{"compound": "Mg4ScSe5", "space_group": "#139", "method": "r2SCAN", "density of electronic states g(E) within roughly 0.2 eV on either side of the Fermi level [states/eV per atom]": 0.234}
{"compound": "Cr2Ta2C3", "space_group": "#12", "method": "HSE06", "density of electronic states g(E) within roughly 0.2 eV on either side of the Fermi level [states/eV per atom]": 0.329}
{"compound": "Au3AgSn3", "space_group": "#148", "system": "(0001) surface plane, film thickness 11.5 Å", "method": "HSE06", "remark": "doubtful", "density of electronic states g(E) within roughly 0.2 eV on either side of the Fermi level [states/eV per atom]": 0.308}
{"compound": "VWRu", "system": "(100) film, about 8 Å thick, with osmium in place of the outermost ruthenium", "method": "vdW-DF3-opt2", "density of electronic states g(E) within roughly 0.2 eV on either side of the Fermi level [states/eV per atom]": 1.007}
{"compound": "body-centered cubic Ta", "system": "(001) surface plane, film thickness 14.8 Å", "method": "r2SCAN", "density of electronic states g(E) within roughly 0.2 eV on either side of the Fermi level [states/eV per atom]": 0.945}
{"compound": "PdCuAsO", "space_group": "#129", "method": "PBEsol", "density of electronic states g(E) within roughly 0.2 eV on either side of the Fermi level [states/eV per atom]": 0.521, "Hill shear modulus [GPa]": 15.55, "Hill Young's modulus E_H [GPa]": 44.27, "C11 [GPa]": 160.8, "C12 [GPa]": 117.7, "C13 [GPa]": 66.25}
{"compound": "Ir3RhAl4", "space_group": "I4/mmm", "system": "(100) surface, 6.3 Å film", "method": "r²SCAN+SOC", "density of electronic states g(E) within roughly 0.2 eV on either side of the Fermi level [states/eV per atom]": 0.450}
{"compound": "La5In3", "space_group": "I4/mcm", "system": "(101) surface, 8.3 Å film", "method": "HISS", "density of electronic states g(E) within roughly 0.2 eV on either side of the Fermi level [states/eV per atom]": 0.785}
{"compound": "Ti3Fe2Ga", "space_group": "#123", "system": "(110) surface plane, film thickness 4.1 Å", "method": "rMS-RPBEl", "density of electronic states g(E) within roughly 0.2 eV on either side of the Fermi level [states/eV per atom]": 0.863}
{"compound": "Hf3Mo2Pd", "space_group": "#65", "system": "(010) surface plane, film thickness 6.9 Å", "method": "r2SCAN", "density of electronic states g(E) within roughly 0.2 eV on either side of the Fermi level [states/eV per atom]": 1.030}
{"compound": "FeNi2", "space_group": "#141", "system": "(101) surface plane, film thickness 10.3 Å", "method": "r2SCAN", "density of electronic states g(E) within roughly 0.2 eV on either side of the Fermi level [states/eV per atom]": 0.688, "near-E_F spin polarization [%]": -52.75, "highest spin magnetic moment among all atomic sites [μB]": 3.330}
{"compound": "SrMg2Zn2", "space_group": "#139", "system": "(100) surface plane, film thickness 11.0 Å", "method": "r2SCAN", "density of electronic states g(E) within roughly 0.2 eV on either side of the Fermi level [states/eV per atom]": 0.560}
{"compound": "Ta2WMn", "space_group": "#51", "system": "(001) surface plane, film thickness 8.8 Å", "method": "LDA", "density of electronic states g(E) within roughly 0.2 eV on either side of the Fermi level [states/eV per atom]": 0.875}
{"compound": "CuClI", "space_group": "#2", "system": "(010) surface plane, film thickness 11.7 Å", "method": "PBEsol", "density of electronic states g(E) within roughly 0.2 eV on either side of the Fermi level [states/eV per atom]": 1.172}
{"compound": "Y2CuAl3", "space_group": "#156", "system": "(11-20) surface plane, film thickness 6.6 Å", "method": "r²SCAN+D3(BJ)-ATM", "density of electronic states g(E) within roughly 0.2 eV on either side of the Fermi level [states/eV per atom]": 0.688}
{"compound": "ordered Ta0.875Nb0.125", "space_group": "#139", "system": "(100) surface plane, film thickness 4.6 Å", "method": "r2SCAN", "density of electronic states g(E) within roughly 0.2 eV on either side of the Fermi level [states/eV per atom]": 1.408}
{"compound": "Pt3Ag2", "space_group": "P-3m1", "system": "(10-10) surface, 9.5 Å film", "method": "PBEsol", "density of electronic states g(E) within roughly 0.2 eV on either side of the Fermi level [states/eV per atom]": 0.854}
{"compound": "Co5Pd", "space_group": "#164", "system": "(10-10) surface plane, film thickness 6.6 Å", "method": "LDA", "density of electronic states g(E) within roughly 0.2 eV on either side of the Fermi level [states/eV per atom]": 1.270, "near-E_F spin polarization [%]": -74.50, "highest spin magnetic moment among all atomic sites [μB]": 1.946}
{"compound": "Ba2SrGa", "space_group": "#123", "system": "(110) surface plane, film thickness 14.5 Å", "method": "r2SCAN", "density of electronic states g(E) within roughly 0.2 eV on either side of the Fermi level [states/eV per atom]": 0.859}
{"compound": "CaYZn4", "space_group": "#71", "system": "(100) surface plane, film thickness 4.4 Å", "method": "PBEsol", "density of electronic states g(E) within roughly 0.2 eV on either side of the Fermi level [states/eV per atom]": 0.901}
{"compound": "V8Ru", "space_group": "#139", "method": "HISS", "density of electronic states g(E) within roughly 0.2 eV on either side of the Fermi level [states/eV per atom]": 0.917}
{"compound": "TaNiGe", "space_group": "#62", "system": "(010) surface plane, film thickness 3.7 Å", "method": "r2SCAN", "density of electronic states g(E) within roughly 0.2 eV on either side of the Fermi level [states/eV per atom]": 0.842}
{"compound": "Y2Cu2Ga", "space_group": "Cmmm", "method": "PBEsol", "density of electronic states g(E) within roughly 0.2 eV on either side of the Fermi level [states/eV per atom]": 0.704}
{"compound": "Si4C", "space_group": "R-3m", "system": "(11-20) surface, 5.2 Å film", "method": "HSE06", "density of electronic states g(E) within roughly 0.2 eV on either side of the Fermi level [states/eV per atom]": 0.063}
{"compound": "Cs2TaBr6", "space_group": "Fm-3m", "system": "(110) surface, 15.1 Å film", "method": "HSE06", "remark": "doubtful: the cells may be in different spin or electronic states, so their differences needn't come from the stated change", "density of electronic states g(E) within roughly 0.2 eV on either side of the Fermi level [states/eV per atom]": 0.560}
{"compound": "CaCuAl", "system": "(100) film, about 14 Å thick (on the ordered crystal's own axes), with Ag for the outermost Cu", "method": "r2SCAN", "density of electronic states g(E) within roughly 0.2 eV on either side of the Fermi level [states/eV per atom]": 0.410}
{"compound": "Sc2CoAs", "space_group": "#38", "method": "HSE06", "density of electronic states g(E) within roughly 0.2 eV on either side of the Fermi level [states/eV per atom]": 0.188, "average electron speed at the Fermi level [10⁵ m/s]": 2.575}
{"compound": "Co4Ni", "system": "(110) film, about 8 Å thick ({210} on the underlying cubic axes), with Ru for the outermost Co", "method": "mBEEF", "density of electronic states g(E) within roughly 0.2 eV on either side of the Fermi level [states/eV per atom]": 0.743, "near-E_F spin polarization [%]": -48.61, "highest spin magnetic moment among all atomic sites [μB]": 1.984}
{"compound": "Ta4ZnGaC2", "space_group": "#187", "method": "PBEsol", "density of electronic states g(E) within roughly 0.2 eV on either side of the Fermi level [states/eV per atom]": 0.341, "Hill shear modulus [GPa]": 118.0, "Hill Young's modulus E_H [GPa]": 295.8, "C11 [GPa]": 361.8, "C12 [GPa]": 121.8, "C13 [GPa]": 134.3}
{"compound": "Co2AlSi2", "space_group": "#164", "system": "(10-10) surface plane, film thickness 6.7 Å", "method": "v2-sregTM", "density of electronic states g(E) within roughly 0.2 eV on either side of the Fermi level [states/eV per atom]": 0.503}
{"compound": "ThIrAl", "space_group": "#189", "system": "(10-10) surface plane, film thickness 6.2 Å", "method": "PBEsol", "density of electronic states g(E) within roughly 0.2 eV on either side of the Fermi level [states/eV per atom]": 0.712}
{"compound": "rocksalt ScAs", "space_group": "#225", "system": "(001) surface plane, film thickness 16.2 Å", "method": "PBEsol", "density of electronic states g(E) within roughly 0.2 eV on either side of the Fermi level [states/eV per atom]": 0.136}